According to r2SCAN, boron at the Σ11 (332)[1-10] symmetric tilt boundary of body-centered cubic Mo (one impurity atom per 0.93 nm²) (remark: this method missed its lab check) has a ΔE_seg for the lowest-energy segregation site, bulk Mo interstitial reference (negative = attractive) of -2.35 eV.